DD-PBE0 on HSE06 geometries run on sapphire (Al₂O₃), Ge dopant on an Al site complexed with a Mg dopant on an Al site, charge -1, spin 1/2, about C3 symmetry, nucleus: Al with 6 O at 1.83 to 1.99 Å, 2.83 Å from the atom with the most spin, mean of 3 alike (remark: this charge is never the stable one; the isotropic part lacks core polarization) finished: ²⁷Al isotropic hyperfine coupling constant = -4.48 MHz, ²⁷Al anisotropic hyperfine constant b (A∥ = a + 2b) = 0.49 MHz
HSE06 run on wurtzite AlN (P63mc), Ge on Al's site next to a vacancy of Al, charge 0, spin 1, about C1 symmetry, nucleus: Al with 4 N at 1.87 to 1.89 Å, 1.87 Å from the atom with the most spin, the higher in isotropic coupling's size of 2 such (remark: the isotropic part lacks core polarization) finished: ²⁷Al isotropic hyperfine coupling constant = -14.5 MHz, ²⁷Al anisotropic hyperfine constant b (A∥ = a + 2b) = 0.56 MHz
DD-PBE0 on HSE06 geometries run on HfO₂ (Pca2₁, No. 29), Al dopant on a Hf site complexed with an interstitial H atom, charge +1, spin 1/2, about C1 symmetry, nucleus: Al with 5 O at 1.85 to 1.97 Å and 1 H at 2.12 Å, part of the defect, 2.47 Å from the atom with the most spin (remark: a lower, rearranged state exists; the electron may be partly the host's own; the isotropic part lacks core polarization) finished: ²⁷Al isotropic hyperfine coupling constant = -8.11 MHz, ²⁷Al anisotropic hyperfine constant b (A∥ = a + 2b) = 0.78 MHz
PBEsol on HSE06 geometries run on hexagonal La2O3 (P-3m1), Al on La's site next to Y on La's site, charge +1, spin 1/2, about C1 symmetry, nucleus: Al with 4 O at 1.80 to 1.81 Å, part of the defect, 3.58 Å from the atom with the most spin (remark: a lower, rearranged state exists; the isotropic part lacks core polarization) finished: ²⁷Al isotropic hyperfine coupling constant = -0.47 MHz, ²⁷Al anisotropic hyperfine constant b (A∥ = a + 2b) = 0.34 MHz